Formula; System; Method; Sn(central)–O(leaving) Wiberg index
second intermediate in the aqueous cleavage of the Sn-O bond of Sn(OH)3-OGa(OH)2(H2O) (a cluster model of an oxide of In, Ga, Zn or Sn, such as IGZO or ITO) by HF with H3O⁺; "3 further explicit waters, etchant at 1 mol/L, its parts already together, a path on which the metal first binds the new group; at this point: with the bond whole and a new group other than water on the metal"; ωB97M-V/SMD//B3LYP-D4; 0.23